{"formula": "V3PN", "sg": "No. 63", "xc": "r2SCAN", "lattice constant a [angstrom]": 3.0991, "unit-cell parameter b [angstrom]": 9.656, "c lattice constant [angstrom]": 7.3368}
{"formula": "clean (111) facet of Cu", "case": "reaction MoO2Cl2 → MoO2Cl* + Cl* at a full inhibitor layer of ethanol (bound by EtOH → C2H5O* + ½ H2; 4.7 per nm²), less one molecule per cell,, A = 1.48 nm², P = 10 Pa", "xc": "transition-state theory on optB88-vdW//r2SCAN+rVV10", "remark": "not checked against measurements; the inhibitors move aside, over an unknown barrier; the product can fall back, so it assumes a further step that takes 1 s; with estimated vibrations", "log10(r_net / s⁻¹) per site at 250 °C, competing reactions neglected": -0.4, "log10(r_net / s⁻¹) per site at 400 °C, competing reactions neglected": -3.1, "log10(r_net / s⁻¹) per site at 550 °C, competing reactions neglected": -4.8}
{"formula": "the aqueous cleavage of the Zr-O bond of Zr(OH)3-OSi(OH)3 (a cluster model of a silicate of Zr) by HCl", "case": "3 further explicit waters, etchant at 1 mol/L, its parts already together, a path on which the metal first binds the new group", "xc": "ωB97M-V/SMD//B3LYP-D4", "remark": "this method missed its lab check; includes the metal's uptake of water; the metal may hold too few waters; forms with a further bridge, which can be much lower, were left out", "free energy of the pre-reaction complex with respect to the isolated reactants at 25 °C [kJ/mol]": -80.3, "first transition-state free energy referenced to the reactants at infinite separation (zirconium–chlorine bond formation, 25 °C) [kJ/mol]": -40.7, "relative free energy ΔG of IM1 at 25 °C (bond still intact, new ligand other than water at the metal centre, separated reactants taken as zero) [kJ/mol]": -76.5, "ΔG‡(TS2, H transfer) measured from the separated reactants at 25 °C [kJ/mol]": -35.5, "G_rel of intermediate 2 after coordination of a new non-water ligand to the metal and before bond cleavage (25 °C, reference: separated reactants) [kJ/mol]": -37.2, "relative free energy of the product complex (PC) at 25 °C, with the sum of the isolated reactants set to zero [kJ/mol]": -51.3}
{"formula": "clean α-Al2O3(0001) surface", "case": "I atom (bonded to Hf) of intact adsorbed HfI4, adsorbate coverage of 0.73 per nm²", "xc": "r2SCAN+rVV10", "remark": "at best metastable, as a reacted form is lower", "I-Hf bond distance [angstrom]": 2.89, "vertical offset Δz from the highest non-H atom of the pre-adsorption surface [angstrom]": 2.9}